According to PBEsol on HSE06 geometries, a complex of magnesium substituting for hafnium and tantalum substituting for hafnium (MgHf–TaHf) in o-hafnia (space group Pca2$_1$, no. 29) (charge 0, spin 1/2, about C1 symmetry, nucleus: O with 1 Mg at 2.10 Å and 2 Hf at 2.24 Å, with the most spin) (remark: this charge is never the stable one; the electron may be partly the host's own) has an isotropic part of the ¹⁷O hyperfine tensor of -25.5 MHz, an anisotropic ¹⁷O hyperfine coupling constant b (A∥ = a + 2b) of -91.1 MHz, an oxygen-17 quadrupole coupling constant (QCC) of -9.56 MHz and a N↑ − N↓ in the atom's Voronoi cell of 0.617 electrons. According to PBEsol on HSE06 geometries, nickel substituting for zirconium (NiZr) in monoclinic zirconium dioxide (charge 0, spin 1, about C1 symmetry, nucleus: O with 1 Ni at 1.86 Å and 2 Zr at 2.07 to 2.08 Å, 1.86 Å from the atom with the most spin) (remark: a lower, rearranged state exists; not a gapped ground state in this method) has an isotropic part of the ¹⁷O hyperfine tensor of -3.63 MHz, an anisotropic ¹⁷O hyperfine coupling constant b (A∥ = a + 2b) of -0.69 MHz, an oxygen-17 quadrupole coupling constant (QCC) of -6.43 MHz and a N↑ − N↓ in the atom's Voronoi cell of -0.003 electrons. At the DFT-HSE06 level, Ga on Al's site next to Zn on Al's site in α-Al2O3 (space group R-3c) (charge +1, spin 1, about C1 symmetry, nucleus: O with 3 Al at 1.89 to 2.03 Å and 1 Zn at 2.23 Å, with the most spin) (remark: HSE06, which gave the structure, may spread the hole too far) shows an isotropic part of the ¹⁷O hyperfine tensor of -19.1 MHz, an anisotropic ¹⁷O hyperfine coupling constant b (A∥ = a + 2b) of -48.6 MHz, an oxygen-17 quadrupole coupling constant (QCC) of -10.6 MHz, an EFG asymmetry parameter η of 0.25, a N↑ − N↓ in the atom's Voronoi cell of 0.600 electrons and a N$_s$↑ − N$_s$↓ in the atom's PAW sphere of 0.009 electrons.